Computed values

Calculations on LaBiZnO₄ (P2₁/c) with the learned potential PET-MAD, at its own relaxed structure and not DFT's yield a MLIP-relaxed volume of 16.16 Å3/atom, a ML-potential energy of formation for structures optimised with the same potential of -2.227 eV per atom and a formation energy with respect to competing phases, with relaxations and energies from the same ML interatomic potential of 66 meV atom⁻¹.
Calculations on Ga₂IrO₅ (P2₁/c) with the learned potential PET-MAD, at its own relaxed structure and not DFT's yield a MLIP-relaxed volume of 9.98 Å3/atom, a ML-potential energy of formation for structures optimised with the same potential of -1.566 eV per atom and a formation energy with respect to competing phases, with relaxations and energies from the same ML interatomic potential of 96 meV atom⁻¹.
Calculations on CaLaCuSiN₄ (C2/m) with the learned potential PET-MAD, at its own relaxed structure and not DFT's yield a MLIP-relaxed volume of 14.12 Å3/atom, a ML-potential energy of formation for structures optimised with the same potential of -1.005 eV per atom and a formation energy with respect to competing phases, with relaxations and energies from the same ML interatomic potential of 122 meV atom⁻¹.
With the learned potential PET-MAD, at its own relaxed structure and not DFT's, we obtain for SrY2Se4 (P2/m) a MLIP-relaxed volume of 30.35 Å3/atom, a ML-potential energy of formation for structures optimised with the same potential of -2.256 eV per atom and a formation energy with respect to competing phases, with relaxations and energies from the same ML interatomic potential of 33 meV atom⁻¹.
With the learned potential PET-MAD, at its own relaxed structure and not DFT's, we obtain for MgRu₂Sb (P4/mmm) a MLIP-relaxed volume of 15.44 Å3/atom, a ML-potential energy of formation for structures optimised with the same potential of -0.109 eV per atom and a formation energy with respect to competing phases, with relaxations and energies from the same ML interatomic potential of 157 meV atom⁻¹.
With the learned potential PET-MAD, at its own relaxed structure and not DFT's, we obtain for La₃As₄ (C2/m) a MLIP-relaxed volume of 28.65 Å3/atom, a ML-potential energy of formation for structures optimised with the same potential of -1.475 eV per atom and a formation energy with respect to competing phases, with relaxations and energies from the same ML interatomic potential of 92 meV atom⁻¹.
With the learned potential PET-MAD, at its own relaxed structure and not DFT's, we obtain for MoIrAl₃ (P-3m1) a MLIP-relaxed volume of 15.34 Å3/atom, a ML-potential energy of formation for structures optimised with the same potential of -0.574 eV per atom and a formation energy with respect to competing phases, with relaxations and energies from the same ML interatomic potential of 78 meV atom⁻¹.
With the learned potential PET-MAD, at its own relaxed structure and not DFT's, we obtain for Sc₃Si₅ (P-62m) a MLIP-relaxed volume of 16.81 Å3/atom, a ML-potential energy of formation for structures optimised with the same potential of -0.639 eV per atom and a formation energy with respect to competing phases, with relaxations and energies from the same ML interatomic potential of 17 meV atom⁻¹. In the lab, Sc3Si5 (AlB2 type, P6/mmm) shows a formation enthalpy of -569 kJ/mol (298 K).